We ran DFT-r2SCAN on an O atom (bonded to 3 In; 3.49 Å from the defect) at interstitial H (charge -1; as H on metal; nearest metals Ga at 1.6 Å, Ga at 2.5 Å, In at 2.7 Å, Ga at 3.2 Å and Ga at 3.8 Å) in a-InGaZnO₄ (low density, 5.24 g/cc) (remark: such values missed their lab check; a learned potential made the glass; usually not the lowest form at this charge) and found that its ¹⁷O quadrupolar coupling constant C_Q is 5.73 MHz and its EFG asymmetry parameter η is 0.39.